Computed values

At the MACE-MPA-0 (machine-learned potential) level, Ta2NbCoWMo4 [Cm, no. 8] shows a volume of 16.0 Å³ per atom.

At the HSE06+D3(BJ) level, W4TeS7 [Pm, no. 6] shows a volume of 18.1 Å³ per atom.

According to PBEsol, MgZn4Se4S [C2, no. 5] (remark: doubtful: it relaxed to a cell whose proportions differ from the given one's by over 8%) has a volume of 22.4 Å³ per atom.

According to rVV10, HfZrTiS2Se4 [P-1, no. 2] has a volume of 23.9 Å³ per atom.

At the PBEsol level, Nb10Mo [C2/m, no. 12] shows a volume of 17.3 Å³ per atom.

At the PET-OMat-S+D3(BJ) (machine-learned potential) level, SrScAgSe3 [Cmcm, no. 63] shows a volume of 23.2 Å³ per atom.

At the HSE06 level, Cd2In2O5 [R3m, no. 160] shows a volume of 14.6 Å³ per atom.

At the r2SCAN level, IrRh4Cu2 [Imm2, no. 44] shows a volume of 13.3 Å³ per atom.

According to r2SCAN+D3(BJ), ZrSnS4 [Pmc21, no. 26] has a volume of 23.2 Å³ per atom.

According to PET-MAD-S 1.6+D3(BJ) (machine-learned potential), Zn2SnGeS6 [R3] has a volume of 19.9 Å³ per atom.

According to PBEsol, Ag8InGaSn2Sb4 [Fmm2, no. 42] has a volume of 20.8 Å³ per atom.

At the r2SCAN level, AlGa3Sb4O16 [C2, no. 5] shows a volume of 10.5 Å³ per atom.

At the PBEsol level, MgHgGa2Al2S6Se2 [P1, no. 1] shows a volume of 22.7 Å³ per atom.

At the HSE06 level, Co2AgAl3 [P4/mmm, no. 123] shows a volume of 13.0 Å³ per atom.

At the PBEsol level, La4PtNiPd2 [Pmm2, no. 25] shows a volume of 23.8 Å³ per atom.

According to PBEsol, Al3InN4 [Amm2, no. 38] has a volume of 12.1 Å³ per atom.